Hg_In (site 2 of 2) in Al3In4Sb7 (space group Imm2, no. 44) (1-in-8 replacement) was studied in LDA, where its ΔE_sub equals 0.72 eV.
Within r2SCAN, Cd_Ti (site 1 of 2) in La2O9SiTi2 (space group C2/m, no. 12) (1-in-4 replacement) is found to have a ΔE_sub of 10.47 eV.
Within PBEsol, Te_Cl in Br5ClCs2Ta (space group I4mm, no. 107) (1-in-4 replacement) is found to have a ΔE_sub of 1.58 eV.
Fe_Mn in MnSe (manganese selenide) (space group I-4m2, no. 119) (1-in-16 replacement) was studied in AM05 (remark: doubtful: it includes the strain energy of another functional's geometry), where its ΔE_sub equals 0.88 eV.
Sb substituting for Te (next to 1 Ag and 3 Ga) in AgGaTe2 (space group R3m) (1 in 14) was studied in r2SCAN, where its ΔE_sub equals 0.07 eV.
Cr-site vanadium in CrMgPd6 (space group Pmmm, no. 47) (1-in-4 replacement) was studied in r2SCAN, where its ΔE_sub equals -0.65 eV.
Nb_Si in wurtz-stannite Cu2HgS4Si (1-in-4 replacement) was studied in SOGGA11 (remark: doubtful: it includes the strain energy of another functional's geometry), where its ΔE_sub equals -0.21 eV.
Within PBEsol, Lu_Sc in GePt5Sc2 (space group Pbam, no. 55) (1-in-8 replacement) is found to have a ΔE_sub of 0.14 eV.
Within r2SCAN+rVV10, Au_Ge in chalcopyrite magnesium germanium phosphide (1-in-8 replacement) is found to have a ΔE_sub of 2.61 eV.
Within PET-OMat-S (machine-learned potential), Ge_Ga (next to 3 As and 1 P) in AlAs2Ga2P (space group C2, no. 5) (1-in-12 replacement) is found to have a ΔE_sub of 0.99 eV.
S substituting for O in Hf3ZrO (space group Pm-3m) (1 in 8) was studied in PBEsol, where its ΔE_sub equals 3.04 eV.
Within PET-OMat-S (machine-learned potential), As_Sn (site 4 of 6) in AuCuInSn3 (space group P3m1, no. 156) (1-in-18 replacement) is found to have a ΔE_sub of 0.03 eV.